According to HSE06 on r²SCAN geometries, an O atom (bonded to 1 In, 1 Ga and 1 Zn; 2.60 Å from the defect) at an O vacancy holding two H (charge +2; as one H on metal and a hydroxyl; the missing O was bonded to 3 Ga; nearest metals Ga at 1.6 Å, Ga at 2.1 Å, Ga at 2.7 Å, Ga at 2.9 Å and In at 3.4 Å) in InGaZnO4 (amorphous, quench rate = 3 K/ps) (remark: such values missed their lab check; a learned potential made the glass; includes a lasting rearrangement of the glass) has a C_Q (e²qQ/h) of ¹⁷O of 6.25 MHz.